Crystal, Case, Method, Remark, Result
germanium (100)-(2×1) surface with one SH group and one hydrogen atom per dimer and the groups lined up on one side of the row, "band of the Ge-H stretch of GeH bonded to three Ge (one mode per cell) at the reacting site before the step S-H* + MoO2Cl2 → S-MoO2Cl* + HCl, simulation cell of 1.3 nm²", rev-vdW-DF2, -, d_avg of the bonds involved in the stretching mode 1.558 Å
bare hexagonal La2O3(0001), "band of the Si-O stretch of O bonded to three La and Si (mixed with the symmetric N-C stretch of CH3 bonded to N; the higher in wavenumber of 2 such; one mode per cell) at the reacting site after the step SiMe3(NMe2) → SiMe3* + NMe2*, simulation cell of 1.2 nm²", r2SCAN+rVV10, the product may have lower forms, d_avg of the bonds involved in the stretching mode 1.652 Å; axial component of the bond's Cartesian interatomic force constant 22.8 eV/Å²; contribution of the assigned motion to the band 43 %